Calculated properties

beryllium zinc tin arsenide BeZnSn₂As₄ (I4̄), (100) surface plane, d_slab = 8.6 Å; HISS+SOC; conduction band minimum below the vacuum level 3.9 eV
barium gold oxide BaAu₂O₂ (I4₁/amd), neutral interstitial hydrogen atom, 30-atom host supercell; DFT (PBEsol) (remark: doubtful); net spin magnetization integrated over the cell 0.333 μB; largest atomic spin magnetic moment 0.042 μB